compound	space group	case	method	remark	B$_0$ [GPa]
Al$_4$Ga$_2$N$_5$As	P3m1, no. 156	-	PET-OMat-S (machine-learned potential)	-	142
TiNb2Mo9	Immm	-	SevenNet-l3i5 (machine-learned potential)	-	221
FeMgRbCsH$_6$	P3m1, no. 156	-	HSE06 hybrid DFT	-	23
AlCoRuMo	Pmmm, no. 47	-	HSE06 hybrid DFT	-	223
Hf$_4$BP$_3$	Pm$\bar{3}$m, no. 221	-	AM05	-	168
PdY	Cmcm, no. 63	-	r2SCAN meta-GGA	-	89
ordered In$_{0.5}$Al$_{0.5}$S	Cm, no. 8	-	DFT (PBEsol)	-	25
SrCoSb	P63/mmc	on the lattice of SrPdSb	HSE06 hybrid DFT	doubtful	47
Pt$_2$Te	P6$_3$/mmc, no. 194	-	SevenNet-l3i5 (machine-learned potential)	-	145
Cu$_2$SiSeS$_2$	Cc, no. 9	-	DFT (PBEsol)	-	87
CuNiMg$_2$	Fm$\bar{3}$m, no. 225	-	DFT (PBEsol)	-	87
CaZnSi	P-6m2	-	DFT (PBEsol)	-	59